At the r2SCAN level, the complex formed by a H interstitial defect and a Hf vacancy (Hᵢ–V_Hf) in zircon-type HfSiO₄ (charge -1, C1 symmetry, atom: the defect's O, with 1 O, 1 Si and 1 Hf as neighbours) (remark: further local modes may be missing) shows an on-site IFC along the stiffest principal axis (rest of the lattice fixed) of 28.3 eV/Å², an on-site force constant along the intermediate principal axis (all other atoms fixed) of 21.9 eV/Å² and a lowest eigenvalue of the single-atom Hessian (all other atoms frozen) of 6.14 eV/Å².
At the r2SCAN level, the complex formed by N substituting for O and N substituting for O (NO–NO) in monoclinic HfO₂ (charge +4, at a 3-fold site of O, C1 symmetry, atom: the other of the defect's two N, with 1 N and 2 Hf as neighbours) shows an on-site IFC along the stiffest principal axis (rest of the lattice fixed) of 128.7 eV/Å², an on-site force constant along the intermediate principal axis (all other atoms fixed) of 7.55 eV/Å² and a lowest eigenvalue of the single-atom Hessian (all other atoms frozen) of 5.13 eV/Å².
According to r2SCAN, the complex formed by O substituting for N and O substituting for N (ON–ON) in β-Si₃N₄ (space group P6₃/m, no. 176) (charge 0, C1 symmetry, atom: the defect's O with the shorter distance to its nearest Si, with 2 Si as neighbours) (remark: the structure may be metastable in r2SCAN) has an on-site IFC along the stiffest principal axis (rest of the lattice fixed) of 61.6 eV/Å², an on-site force constant along the intermediate principal axis (all other atoms fixed) of 10.4 eV/Å² and a lowest eigenvalue of the single-atom Hessian (all other atoms frozen) of 7.23 eV/Å².
At the r2SCAN level, a native Si interstitial (Siᵢ) in diamond cubic Si (charge -1, C2v symmetry, atom: the defect's Si, with 5 Si as neighbours) shows an on-site IFC along the stiffest principal axis (rest of the lattice fixed) of 14.9 eV/Å², an on-site force constant along the intermediate principal axis (all other atoms fixed) of 6.20 eV/Å² and a lowest eigenvalue of the single-atom Hessian (all other atoms frozen) of 4.87 eV/Å².